1. non-crystalline 40.8Bi2O3·59.2PbO: r2SCAN+rVV10 (remark: a learned potential made the glass; this method failed its lab check; its conductivities tend to be low) AF thermal conductivity at 600 K 0.412 W/mK